Simulation summary

1. rutile (TiO2), (F_O–F_O) defect complex, charge +1, spin 1/2, about C1 symmetry, nucleus: Ti with 6 O at 2.01 to 2.04 Å, with the most spin: HSE06 (remark: hardly checked against measurements for such a metal; this charge is never the stable one; much of the isotropic part may be the PAW potential's error; the orbital term is left out, and may be large) ⁴⁷Ti principal hyperfine coupling constant (smallest in magnitude) 10.8 MHz, principal value of A(⁴⁷Ti) with the second-largest magnitude 21.9 MHz, principal value of A(⁴⁷Ti) with the largest magnitude 56.1 MHz, a_iso^core(⁴⁷Ti) 47.8 MHz